Computed values

With r2SCAN-D4//rev-vdW-DF2, we obtain for solid Mn(C5H4I)(CO)3 (C5H4I has SMILES Ic1cc[cH-]c1) (crystallizing as discrete molecules in P212121, with Z = 4 for the primitive cell) (remark: the same calculation in rev-vdW-DF2 missed its lab check on differences between like compounds; melting and decomposition are ignored; this method overstates metal-organics' vapor pressures, on average over tenfold; a very soft mode may overstate the entropy and pressure) a log₁₀[p_vap(0 °C)/Pa] of 0.5, a log₁₀[p_vap(25 °C)/Pa] of 1.8, a log₁₀[p_vap(50 °C)/Pa] of 2.9, a log₁₀[p_vap(100 °C)/Pa] of 4.6 and a temperature giving 1 Torr saturation vapor pressure over the solid of 306 K.
Calculations on crystalline Zn(hfac)2 (molecular crystal, SG C2/c, 4 f.u./primitive cell, disordered structure treated as ordered) with r2SCAN-D4//rev-vdW-DF2 (remark: the same calculation in rev-vdW-DF2 missed its lab check on differences between like compounds; melting and decomposition are ignored; this method overstates metal-organics' vapor pressures, on average over tenfold) yield a log₁₀[p_vap(25 °C)/Pa] of -0.9 and a log₁₀[p_vap(75 °C)/Pa] of 1.8.